According to HSE06 ΔSCF, a C atom (bonded to 1 H at 1.08 Å and 3 Si at 1.86 to 1.87 Å; bonded to the added H; 3.9 Å into the 4H-SiC from the interface) at a Si vacancy with added 4 H (charge 0; 1.9 Å into the 4H-SiC from the interface) in a stack of nitrided SiO2 on 4H-SiC(11-20) (remark: atoms' shifts narrowly missed their lab check; one small model of the interface) has a core-level C 1s binding-energy shift (relative to the same atom without the defect) of -0.01 eV. Measurements on AuGa2 (Fm-3m) find an electron–phonon coupling constant of 0.442 (fluorite, single crystal, by McMillan's formula, from measured Tc, assuming mu* = 0.1). At the r²SCAN+SOC level, fluorite-type AuGa2 (remark: not checked against measurements) shows an electron-phonon coupling constant λ of 0.558, a transport electron-phonon coupling constant λ_tr of 0.522 and a logarithmic average phonon energy ω_log of 9.26 meV. At the r2SCAN meta-GGA level, an In atom (bonded to 5 O; 3.43 Å from the defect) at interstitial H (charge -1; as a hydroxyl; nearest metals Zn at 2.5 Å, Zn at 2.6 Å, Ga at 2.9 Å, In at 3.4 Å and Ga at 3.5 Å) in amorphous In-Ga-Zn oxide (In:Ga:Zn = 1:1:2) (remark: not checked against measurements; a learned potential made the glass; metals trap two of the electrons, and in HSE06 such forms are almost never as stable as charge +1; without the cell's charged background, about 0.2 eV higher per unit of positive charge; with the core hole its sign may differ) shows an initial-state In 1s binding-energy shift (relative to its element's mean in the defect-free film) of -0.04 eV and an initial-state In 1s binding-energy shift (relative to the same atom without the defect) of -0.03 eV. According to rev-vdW-DF2 on r²SCAN+rVV10 geometries, one CO molecule in amorphous Si:H at 10 at.% H concentration (cell composition H12Si108) (deepest energy well in a single cell, centered 2.5 Å from the closest atom of the undisturbed matrix, with a closest contact of 2.53 Å between O and H) (remark: not checked against measurements; a learned potential made the glass; for the intact gas, which may also react with the glass) has a solution energy (from the free gas, negative if bound) of -0.24 eV. At the r2SCAN meta-GGA level, an O atom (bonded to 2 In, 1 Ga and 1 Zn; 3.49 Å from the defect) at interstitial H (charge +1; as a hydroxyl; nearest metals Ga at 2.5 Å, Zn at 2.6 Å, Zn at 2.7 Å, In at 2.7 Å and Zn at 3.1 Å) in amorphous InGaZnO4 (remark: such values missed their lab check; a learned potential made the glass) shows a quadrupole coupling C_Q of ¹⁷O of 4.30 MHz and a field-gradient asymmetry η of 0.51. At the r2SCAN meta-GGA level, H interstitial in an amorphous Ga-Zn mixed oxide (Ga:Zn = 1:2 by moles of metal) (charge -1, H coordinated by 2 Zn (1.60 Å, 1.97 Å), nearest-neighbour O of H at 2.40 Å) (remark: a learned potential made the glass; this method's wavenumbers just missed their lab check) shows a highest harmonic wavenumber of H of 1648 cm-1 and a Bader charge of H of -0.46 e. According to transition-state theory on rev-vdW-DF2//r²SCAN+rVV10, bis(cyclopentadienyl)dihydridomolybdenum adsorbed on a full inhibitor layer of bis(dimethylamino)dimethylsilane (bound by SiMe2(NMe2)2 → SiC4H12N* + C2H6N*; 1.3 per nm²) on bare W(110) (1.48 nm² cell, gas at 10 Pa) (remark: not checked against measurements; with estimated vibrations) has a log10 of the equilibrium fractional coverage by the intact molecule, ignoring reactions (250 °C) of -8.2. According to HSE06-D3//r²SCAN+rVV10, B2H6 on the fluorinated β-Ga2O3(010) surface carrying 2.9 terminal and 8.7 bridging F atoms per nm² (adsorbed as the whole molecule, 0.73 per square nanometre) (remark: not checked against measurements; the surface is metastable, as it has a lower form) has an adsorption energy (negative if bound) of -0.59 eV.